- otherwise clean GaN(10-10), reaction SiH4(g) + NH2* → NH(SiH3)* + H2(g) (exchange with a surface group; the molecule's Si atom gives one of its own H atoms to the leaving group, and takes the surface's) at a surface Ga atom, a neighbouring N bears H, 1.32 nm² cell: ωB97M-V//r²SCAN+rVV10 (remark: not checked against measurements; a higher saddle may lie on the way; the reference surface relaxed to a lower form; the saddle covers only a later part of the step; the surface rearranged as it relaxed) activation energy from the start of the reaction path 2.97 eV, ETS relative to separated reactants 0.63 eV
- amorphous Ga-Zn-O with Ga:Zn = 5:1, O atom (bonded to 3 Ga and 1 Zn; 3.47 Å from the defect) at interstitial H (charge -1; as H on metal; nearest metals Zn at 1.7 Å, Ga at 1.7 Å, Zn at 2.5 Å, Ga at 2.9 Å and Ga at 3.1 Å): HSE06 on r²SCAN geometries (remark: such values missed their lab check; a learned potential made the glass; usually not the lowest form at this charge) nuclear quadrupole coupling constant C_Q of ¹⁷O 3.52 MHz
- antipolar Pbca HfO2 (011) slab in vacuum (8 cation layers), H2O adsorbed on both surfaces at 6 per 72 Å² each, indexed to lattice parameters 10.0, 5.2 and 5.0 Å: PBEsol on r²SCAN+rVV10 geometries (remark: not checked against measurements; some molecules are loosely bound and turn easily; sensitive to the arrangement of H) vacuum-level difference ΔE_vac between the two sides (absolute value) 0.00 eV
- product complex for the gas-phase protonolysis reaction Ni(CH2CHCH2)2 + HBr → Ni(CH2CHCH2)Br + CH3CHCH2, total electron spin 0: ωB97X-D3(BJ) entropy difference ΔS vs. free reactants (298 K, 1 bar) -121.3 J/(mol K), Hirshfeld charge of the first reactant fragment 0.27 e
- single Au atom on freestanding 1T-ZrS2 monolayer with one S vacancy in the top S layer: r²SCAN+rVV10 (remark: this method missed its lab check) energy at the top of the pass-through path measured from the adatom state on the pristine monolayer 0.09 eV
- Si2H6(ad) → SiH3SiH2(ad) + H(ad) on NiSi(111) (Ni/Si-terminated) with dmap precoverage 1.9 nm⁻², 1.54 nm² cell, dmap: 1-dimethylamino-2-propoxide: optB88-vdW//rev-vdW-DF2 (remark: the same calculation in rev-vdW-DF2 missed its lab check on clean surfaces' barriers; the layer rearranges into a lower form than its reference; the layer has a lower arrangement that the search missed; the surface itself rearranges) Ea of the reverse step, with the products adsorbed apart as the reference 1.31 eV
- water-induced Si–Si bond scission in the Si(SiH3)F2-SiH3 cluster model of silicon in aqueous solution, 4 additional explicit water molecules, pure water, associative mechanism: ωB97M-V/C-PCM//B3LYP-D4 (remark: this method missed its lab check; the change with temperature is unreliable) log10(k_Eyring/s⁻¹) per bond at 80 °C in pure water -1.6, log10(k_Eyring/s⁻¹) per bond at 160 °C in pure water -0.7
- IrSi in Pnma, point defect Br_i, Br pushes one Si aside and takes its lattice position, HBr/H2 atmosphere at 1 bar of each gas, barring compound formation: PBEsol on rescaled r²SCAN geometries (remark: not checked against measurements; the lowest interstitial has a host atom off its site, which may take a high barrier to reach; the small cell strains the interstitial, raising its energy) log10 of the equilibrium concentration of dissolved Br in atoms per host atom at 100 °C -87.8, log10 of the equilibrium concentration of dissolved Br in atoms per host atom at 400 °C -50.9, log10 of the equilibrium concentration of dissolved Br in atoms per host atom at 800 °C -33.7
- α-quartz SiO2(10-10) with 7.6 vicinal silanols per nm², after replacing 0.8 OH per nm² by Cl, A = 1.31 nm² per surface cell: r²SCAN+rVV10 vacuum-referenced VBM of the slab's upper half -8.29 eV, E_CBM − E_vac for the slab's top half -1.59 eV
- N2H4 adsorbed on Ir(111) precovered with 1.9 acac per nm², 1.61 nm² cell, acac: acetylacetonate: optB88-vdW//rev-vdW-DF2 (remark: the same calculation in rev-vdW-DF2 missed its lab check on clean surfaces) adsorption energy, with more negative values meaning stronger binding -1.61 eV
- Al(CH3)3(ads) on Al-precovered Rh(111) with an Al areal density of 11.9 × 10^14 cm⁻², lateral cell area: 1.01 nm²: rev-vdW-DF2 (remark: this method missed its lab check on clean surfaces; an adsorbed state may be short-lived; the search may have missed a lower arrangement of the layer) adsorption energy, with more negative values meaning stronger binding -0.59 eV
- WS2, struck W lattice atom, 2H stacking, 6 S nearest neighbours, 0 K, 150-atom cell with r2SCAN+rVV10 lattice parameters, initial velocity roughly 3° from [10-10], at 65° to a bond, line of flight passing 1.4 Å from the W atom 2.8 Å ahead, individual trajectory for a 35.7 eV recoil: r²SCAN molecular dynamics (remark: may depend on what counts as a vacant site) number of surviving S vacancies 0.00, number of surviving W vacancies 0.00
- amorphous In-Ga-Zn oxide (In:Ga:Zn = 1:4:1), O atom (bonded to 1 In and 2 Ga; 2.37 Å from the defect) at interstitial H (charge -1; as a hydroxyl; nearest metals Ga at 2.4 Å, Zn at 2.4 Å, Ga at 2.5 Å, Ga at 2.5 Å and In at 2.8 Å): HSE06 on r²SCAN geometries (remark: such values missed their lab check; a learned potential made the glass; metals trap two of the electrons, and in HSE06 such forms are almost never as stable as charge +1) nuclear quadrupole coupling constant C_Q of ¹⁷O 5.41 MHz
- GaSe-type In2SSe bilayer in AbbA BaaB stacking with the layers facing each other through their Se planes, each layer Se-In-In-S from the interface outward, site letters run upward through the stack, cations lowercase and anions uppercase: rev-vdW-DF2 with spin-orbit coupling (remark: not checked against measurements) VBM energy at 0.22 of the way from Γ to K, with the vacuum level above the slab set to zero -6.164 eV, layer-projected weight of the valence band maximum (VBM) on layer 1 from the bottom 50 %, layer-projected weight of the valence band maximum (VBM) on layer 2 from the bottom 50 %, E_CBM(Γ) − E_vac (top side) -5.103 eV, CBM weight on layer 1 from the bottom 50 %, CBM weight on layer 2 from the bottom 50 %
- BaZrO3 perovskite containing 1 barium vacancy and 1 oxygen vacancy per 8 formula units, lowest-energy arrangement found, fully relaxed cell, Amm2: PBEsol (remark: not checked against measurements) lowest zone-center optical phonon frequency of the 38-atom cell without LO-TO splitting 50 1/cm, maximum optical phonon frequency at Γ (38-atom cell, LO–TO splitting neglected) 847 1/cm
- glassy Ta2O5, reaction Ta-O + CH3OH → Ta-OCH3 + H-O of one molecule with one Ta-O bond, post-reaction configuration for one typical 2.03 Å bond, original first shell of the attacked Ta: 6 O, of the leaving O: 3 Ta at 130° and 135° to the bond: r²SCAN+rVV10 (remark: a learned potential made the glass; other bonds change too; the attacked bond doesn't fully break) separation between the Ta under attack and the departing O 2.41 angstrom, Ta–O_mol distance at the attacked Ta 2.09 angstrom, distance between the O of the molecule and the transferred H 2.67 angstrom, d(O_leaving–H_transferred) 0.99 angstrom
- amorphous 2:3:1 indium-gallium-zinc oxide, O atom (bonded to 2 In and 2 Ga; 2.79 Å from the defect) at interstitial H (charge +1; as a hydroxyl; nearest metals Ga at 2.5 Å, Zn at 2.6 Å, Zn at 2.8 Å, In at 2.9 Å and In at 2.9 Å): r²SCAN (remark: not checked against measurements; a learned potential made the glass; without the cell's charged background, about 0.2 eV higher per unit of positive charge; with the core hole its sign may differ) O 1s binding energy shift without final-state effects, relative to the O average in the defect-free film 0.29 eV, initial-state oxygen 1s core-electron binding energy minus that of the same atom without the defect 0.05 eV
- gas-phase dissociative electron attachment e⁻ + ScCl3(NMe3) → ScCl3⁻ + NMe3: B2GP-PLYP-D3(BJ)//ωB97X-D3(BJ) (remark: not checked against measurements) 0 K thermochemical limit for the reaction 0.19 eV
- dissociation of adsorbed HCOOH to adsorbed HCO and OH on the Mo(321) surface with C6H6 preadsorbed at a coverage of 1.2 nm⁻², lateral cell area: 1.67 nm²: rev-vdW-DF2 (remark: this method missed its lab check on clean surfaces' barriers; any barrier to entering the layer is left out) ETS relative to the gas-phase reactant -1.58 eV
- wurtzite AlN, H_i-Hf_Al complex, charge +1, spin 1/2, about Cs symmetry, nucleus: Hf with 5 N at 2.03 to 2.92 Å and 1 H at 2.08 Å, part of the defect, 2.08 Å from the atom with the most spin: DD-PBE0 on HSE06 geometries (remark: this charge is never the stable one) N↑ − N↓ in the atom's Voronoi cell 0.017 electrons
- the gas-phase protolysis IrF6 + (CH3)2NNH2 → Ir(CH3N(CH3)NH)F5 + HF: ωB97M-V//ωB97X-D3(BJ) (remark: this method missed its lab check on activation energies; strong spin-orbit coupling is left out) activation enthalpy at 298 K relative to the separated reactants on the doublet surface -17.8 kJ/mol
- hexagonal La2O3 in P-3m1, Hf on La's site next to interstitial H, charge 0, at a 4-fold site of O, Cs symmetry, local vibrational mode: the highest of 5: RPBE at r²SCAN's lattice harmonic frequency calculated in the 70-atom host supercell with one k-point 1049 1/cm
- aqueous-phase Si-H cleavage reaction between HF and the Si(SiH3)3-H cluster representing silicon, 4 additional explicit water molecules, 1 M etchant, associative mechanism: DLPNO-CCSD(T)/CBS//B3LYP-D4 plus ωB97M-V/SMD solvation (remark: this method missed its lab check) G(reactant complex) − G(separated reactants) at 25 °C 32.8 kJ/mol, ΔGIM relative to the sum of the isolated reactants (adduct intermediate, T = 25 °C) 98.8 kJ/mol, Gibbs free energy of TS2 (Si–H bond cleavage with H transfer) relative to the separated reactants at 25 °C 106.6 kJ/mol, Gibbs energy ΔG of the post-reactive complex relative to the reactants at infinite separation (25 °C) -14.9 kJ/mol
- the gas-phase abstraction IrH(PF3)4 + NH2 → Ir(PF3)4 + NH3: transition-state theory with Eckart tunneling on PW6B95-D3(BJ)//ωB97X-D3(BJ) (remark: not checked against measurements; overstated, as the saddle lies below the reactants; strong spin-orbit coupling is left out) base-10 logarithm of the limiting high-pressure rate constant k∞ in cm³ molecule⁻¹ s⁻¹ at 100 °C -12.5, base-10 logarithm of the limiting high-pressure rate constant k∞ in cm³ molecule⁻¹ s⁻¹ at 200 °C -12.7, base-10 logarithm of the limiting high-pressure rate constant k∞ in cm³ molecule⁻¹ s⁻¹ at 300 °C -12.7, base-10 logarithm of the limiting high-pressure rate constant k∞ in cm³ molecule⁻¹ s⁻¹ at 400 °C -12.8
- ZnMgSe2 in P-4m2, point defect W_i, ordered alloy: r²SCAN+rVV10 with HSE06 band edges (remark: a lower state may be missing; a further charge may be stable) most positive stable charge state 3 e, minimum stable charge state -1 e
- slab model of the monoclinic Hf0.5Zr0.5O2 (111) surface (P21/c, free-standing, 6 cation layers), Hf and Zr in alternate planes, bare, doped with 1 Ti for Hf per 49 Å² cell, dopants in the middle layers: one-shot HSE06 on r²SCAN+rVV10 orbitals and geometries (remark: not checked against measurements) E_sol (from rutile TiO2, releasing m-HfO2) 0.387 eV per Ti
- one O2 molecule on suspended graphene containing a double vacancy whose 4 edge atoms are replaced by N, TS geometry for crossing the membrane: HSE06-D3(BJ) on r²SCAN+rVV10 geometries (remark: the gas bonds to the opening on its way, and may stay there; the molecule splits and forms again on the way; the molecule can also react with the sheet) net spin moment 2 μB
- a Si dangling bond (backed by three C) near the interface of SiO2 on the polar faces of 4H-SiC, 0.8 Å into the 4H-SiC from interface 1, the Si face, (0001), of 4H-SiC against SiO2, total charge -1, reaction: Si-H → bare Si + H in a nearby bond: HSE06 (remark: one path at one site in one model; more than one step, with one saddle converged; this method missed its lab check) energy of the transition state relative to the neutral passivated site alone and an electron at the conduction edge of 4H-SiC 3.88 eV
- amorphous 1:3:6 indium-gallium-zinc oxide, O atom (bonded to 1 In, 1 Ga and 2 Zn; 2.38 Å from the defect) at an O vacancy with one H 2.9 Å away (charge -1; as H on metal; the missing O was bonded to 1 Ga and 3 Zn; the metals nearest to the vacant site are Zn at 1.7 Å, Ga at 1.7 Å, Zn at 1.7 Å, Zn at 2.6 Å and Zn at 2.9 Å): LAK on r²SCAN geometries (remark: such values missed their lab check; a learned potential made the glass; metals trap two of the electrons, and in HSE06 such forms are almost never as stable as charge +1; the sign means little, as η is near 1) nuclear quadrupole coupling constant C_Q of ¹⁷O -0.78 MHz
- Ta2Si in I4/mcm, freestanding 0.41-nm-thick (100)-oriented thin film, 4-atomic-layer slab with two Si-terminated surfaces: PBEsol on rescaled r²SCAN geometries (remark: this method missed its lab check on elements' work functions) work function 4.70 eV
- zinc-blende ZnSe in F-43m, As on Se's site, in its lowest form at each charge: HSE06 (remark: not checked against measurements) relaxation volume of the defect with charge 0 2.2 Å³, formation energy sensitivity to equibiaxial tensile strain in the (001) plane for the defect with charge 0, ∂E_form/∂ε -7 meV/%, minimum ∂E_form/∂ε over orientations, uniaxial tension along [110] with lateral relaxation, charge state 0 -17 meV/%, dE_f/dε for uniaxial stress ∥ [110] (ε > 0 in tension, q = 0, max. over orientations) 9 meV/%
- Zn and Zr co-doped wurtzite GaN (16.7% and 16.7% of cation sites, respectively), (0001) layer, +2% biaxial strain, one quasi-random Ga32Zn8Zr8N48 structure, lowest polarization-inversion path found with no constraint on the path, 48 formula units: r²SCAN+rVV10 (remark: not checked against measurements) barrier height for polarization switching 82.1 meV per formula unit